Simulation summary

one B atom on free-standing pristine monolayer 1H-WS2 by HSE06-D3(BJ) on r2SCAN+rVV10 geometries (remark: r2SCAN+rVV10 missed the one such barrier measured; bonds of the sheet break open; partly strain, at r2SCAN+rVV10's lattice constant) -> energy relative to the free atom (at the transition state for passing through) -1.82 eV
one Cl atom on free-standing monolayer h-BN with a four-atom hole (one B and its three neighbours) by rev-vdW-DF2 on r2SCAN+rVV10 geometries (remark: r2SCAN+rVV10 missed the one such barrier measured; bonds of the sheet break open; partly strain, at r2SCAN+rVV10's lattice constant) -> energy relative to the free atom (at the transition state for passing through) -1.31 eV, energy relative to ½ Cl2 (at the transition state for passing through) 0.11 eV, energy relative to an adatom on the pristine sheet (at the transition state for passing through) -0.57 eV
single Mg atom on freestanding 1H-phase MoTe2 monolayer with two Te vacancies on opposite faces at nearest sites by r2SCAN+rVV10 (remark: this method missed its lab check; may not be converged) -> energy relative to the free atom (at the transition state for passing through) -0.78 eV, energy relative to bulk Mg (at the transition state for passing through) 1.03 eV, energy relative to an adatom on the pristine sheet (at the transition state for passing through) -0.43 eV
one Pb atom on defect-free freestanding single-layer InSe by rev-vdW-DF2 on r2SCAN+rVV10 geometries (remark: the same calculation in r2SCAN+rVV10 missed its lab check) -> energy relative to the free atom (at the transition state for passing through) 0.15 eV
Br (one atom) on suspended Stone-Wales-defective graphene by rev-vdW-DF2 on r2SCAN+rVV10 geometries (remark: r2SCAN+rVV10 missed the one such barrier measured; bonds of the sheet break open; partly strain, at r2SCAN+rVV10's lattice constant) -> energy relative to the free atom (at the transition state for passing through) 6.24 eV, energy relative to ½ Br2 (at the transition state for passing through) 7.48 eV, energy relative to an adatom on the pristine sheet (at the transition state for passing through) 7.10 eV
lone Si atom on free-standing monolayer h-BN with a hexagonal hole made by removing the six atoms of one ring by r2SCAN+rVV10 (remark: not checked against measurements; roughly relaxed, and needn't be a minimum or a saddle) -> energy relative to the free atom (held at the neck of the widest channel) -3.43 eV
one Si atom on free-standing graphene with a single C vacancy whose 3 rim atoms are replaced by N by rev-vdW-DF2 on r2SCAN+rVV10 geometries (remark: r2SCAN+rVV10 missed the one such barrier measured; partly strain, at r2SCAN+rVV10's lattice constant) -> energy relative to the free atom (at the transition state for passing through) -3.22 eV, energy relative to an adatom on the pristine sheet (at the transition state for passing through) -2.54 eV
one Cr atom on defective free-standing monolayer 1H-MoS2 (a single V_S in the upper face) under 4% biaxial tension by RPBE on r2SCAN+rVV10 geometries (remark: the same calculation in r2SCAN+rVV10 missed its lab check; the top is a crossing of two electronic states) -> energy relative to the free atom (at the transition state for passing through) 0.04 eV, energy relative to an adatom on the pristine sheet (at the transition state for passing through) 1.23 eV
single Ti adatom on free-standing pristine monolayer 1H-MoS2 under 6% biaxial tensile strain by r2SCAN+rVV10 (remark: this method missed its lab check; may not be converged; the highest hop lies on one face, not in the crossing) -> energy relative to the free atom (at the transition state for passing through) -3.18 eV, energy relative to bulk Ti (at the transition state for passing through) 1.69 eV
single manganese atom on free-standing graphene with a four-atom vacancy centred on one C with its three neighbours, its 6 edge atoms each bonded to one H by rev-vdW-DF2 on r2SCAN+rVV10 geometries (remark: the same calculation in r2SCAN+rVV10 missed its lab check) -> energy relative to the free atom (at the transition state for passing through) -0.51 eV, energy relative to an adatom on the pristine sheet (at the transition state for passing through) -0.31 eV
one F atom on free-standing pristine monolayer 1H-MoS2 by rev-vdW-DF2 on r2SCAN+rVV10 geometries (remark: r2SCAN+rVV10 missed the one such barrier measured; bonds of the sheet break open; partly strain, at r2SCAN+rVV10's lattice constant) -> energy relative to the free atom (at the transition state for passing through) 1.40 eV, energy relative to ½ F2 (at the transition state for passing through) 2.58 eV
one S atom on free-standing monolayer h-BN with a vacancy cluster of one B and its three nearest neighbours by rev-vdW-DF2 on r2SCAN+rVV10 geometries (remark: r2SCAN+rVV10 missed the one such barrier measured; bonds of the sheet break open; partly strain, at r2SCAN+rVV10's lattice constant) -> energy relative to the free atom (at the transition state for passing through) -4.81 eV, energy relative to an adatom on the pristine sheet (at the transition state for passing through) -3.83 eV
one Br guest atom on free-standing monolayer 1H-MoS2 with a top-and-bottom pair of V_S (closest possible) by r2SCAN+rVV10 (remark: r2SCAN+rVV10 missed the one such barrier measured; bonds of the sheet break open; new bonds form within the sheet) -> energy relative to the free atom (at the transition state for passing through) 0.83 eV, energy relative to ½ Br2 (at the transition state for passing through) 1.98 eV, energy relative to an adatom on the pristine sheet (at the transition state for passing through) 1.54 eV
single Ti adatom on free-standing pristine monolayer 1H-WSe2 under 2% biaxial tensile strain by RPBE on r2SCAN+rVV10 geometries (remark: the same calculation in r2SCAN+rVV10 missed its lab check) -> energy relative to the free atom (at the transition state for passing through) -0.80 eV
one Hf atom on suspended single-layer 1H-WSe2 with a vacancy cluster of one W plus its six nearest-neighbour Se atoms by RPBE on r2SCAN+rVV10 geometries (remark: the same calculation in r2SCAN+rVV10 missed its lab check; may not be converged; includes a lasting relaxation of the sheet; the empty opening is metastable) -> energy relative to the free atom (at the transition state for passing through) -8.11 eV, energy relative to an adatom on the pristine sheet (at the transition state for passing through) -7.13 eV
one Ir atom on a free-standing graphene membrane with an O-substituted one-ring nanopore (6 C atoms missing, 6 rim atoms replaced by O) by RPBE on r2SCAN+rVV10 geometries (remark: the same calculation in r2SCAN+rVV10 missed its lab check) -> energy relative to the free atom (at the transition state for passing through) 0.13 eV, energy relative to an adatom on the pristine sheet (at the transition state for passing through) 0.78 eV
one F atom on free-standing monolayer h-BN with a 21.8° tilt boundary of pentagons and heptagons, with N-N bonds, the relaxed defect's two sides differ, and one is called the upper by r2SCAN+rVV10 (remark: r2SCAN+rVV10 missed the one such barrier measured; bonds of the sheet break open) -> energy relative to the free atom (at the transition state for passing through) 1.11 eV, energy relative to ½ F2 (at the transition state for passing through) 1.95 eV, energy relative to an adatom on the pristine sheet (at the transition state for passing through) 2.74 eV
one zirconium atom on an unsupported 1H-phase MoSe2 monolayer with one selenium vacancy on the upper side by RPBE on r2SCAN+rVV10 geometries (remark: the same calculation in r2SCAN+rVV10 missed its lab check; the highest hop lies on one face, not in the crossing) -> energy relative to the free atom (at the transition state for passing through) -1.62 eV, energy relative to an adatom on the pristine sheet (at the transition state for passing through) 0.27 eV
one H atom on free-standing monolayer h-BN with a Stone–Wales defect, the two faces of the relaxed defect are inequivalent, one labelled upper by rev-vdW-DF2 on r2SCAN+rVV10 geometries (remark: r2SCAN+rVV10 missed the one such barrier measured; the atom heals the defect; partly strain, at r2SCAN+rVV10's lattice constant) -> energy relative to the free atom (at the transition state for passing through) 0.31 eV, energy relative to ½ H2 (at the transition state for passing through) 2.73 eV, energy relative to an adatom on the pristine sheet (at the transition state for passing through) 0.38 eV